Computed values

Task: estimate the HSE06 result for Ge1 Si1 W2 [Cmmm] (remark: doubtful: it includes the strain energy of another functional's geometry).
Answer: heat of formation 0.41 eV/atom

Task: estimate the LDA result for CsNaLiP [R3m].
Answer: heat of formation -0.43 eV/atom

Task: estimate the r²SCAN result for Te3 Tl1 V1 [C2221].
Answer: heat of formation -0.30 eV/atom

Task: estimate the PBEsol result for Au2CdSiSeS2Te [Cm] (remark: doubtful: it relaxed to a cell whose proportions differ from the given one's by over 8%).
Answer: heat of formation -0.22 eV/atom

Task: estimate the HSE06 result for Lu2AsO2 [I4/mmm] (remark: doubtful: it includes the strain energy of another functional's geometry).
Answer: heat of formation -2.75 eV/atom

Q: What does PBEsol give for Au4 Pd1 Yb1 [F-43m] (remark: doubtful: two programs disagree under PBEsol)?
A: The heat of formation is -0.42 eV/atom.

Q: What does LAK give for Ba1 O3 Pb1 Sn1 [Cc] (remark: doubtful: it includes the strain energy of another functional's geometry)?
A: The heat of formation is -2.01 eV/atom.

Task: estimate the r²SCAN result for Au3VTe4 [P-43m] (remark: doubtful: two programs disagree under PBEsol).
Answer: heat of formation -0.21 eV/atom

Q: What does r²SCAN+D4 give for Cd5 Se2 Te3 [I-4m2] (remark: doubtful: it includes the strain energy of another functional's geometry)?
A: The heat of formation is -0.60 eV/atom.

Q: What does HSE06 give for ZrTa2NbSi2 [Cm] (remark: doubtful: it includes the strain energy of another functional's geometry)?
A: The heat of formation is -0.70 eV/atom.

Q: What does r²SCAN give for Na2 Se4 Sn1 Zr1 [P2/m]?
A: The heat of formation is -1.24 eV/atom.

Task: estimate the LDA result for BAl2N3 [Cmc21].
Answer: heat of formation -1.49 eV/atom

Task: estimate the LDA result for CuGa7 [Fm-3m].
Answer: heat of formation 0.06 eV/atom

Task: estimate the PET-OMat-S (machine-learned potential) result for PdAu2In [P4/mmm].
Answer: heat of formation -0.29 eV/atom

Task: estimate the SOGGA11 result for C4 Hf1 Nb1 W2 [Pmm2].
Answer: heat of formation -0.57 eV/atom

Q: What does LDA give for barium hexafluorotitanate [Fm-3m]?
A: The heat of formation is -3.98 eV/atom.

Q: What does PET-OMAD-S (machine-learned potential) give for Ca1 In1 Se2 [P4/mmm]?
A: The heat of formation is -1.23 eV/atom.

Q: What does r²SCAN give for As1 P2 Sc6 Se3 [C2/m]?
A: The heat of formation is -1.80 eV/atom.

Task: estimate the HSE06 result for Ca1 O8 S2 Sr1 [P-3m1].
Answer: heat of formation -2.28 eV/atom

Task: estimate the r²SCAN+D3(BJ) result for Ag1 Ca1 Cl1 S1 [R-3m].
Answer: heat of formation -1.73 eV/atom

Q: What does rev-vdW-DF2 give for K3 S1 Se3 Ta1 [Cm]?
A: The heat of formation is -1.19 eV/atom.

Task: estimate the r²SCAN+rVV10+SOC result for Cu4 S7 Se1 Si2 Zn2 [Pm] (remark: doubtful: it includes the strain energy of another functional's geometry).
Answer: heat of formation -0.69 eV/atom

Task: estimate the r²SCAN result for Zn3Hg2Te5 [R3m].
Answer: heat of formation -0.40 eV/atom

Task: estimate the PET-OMAD-S (machine-learned potential) result for TaMo2 [Cmmm].
Answer: heat of formation -0.13 eV/atom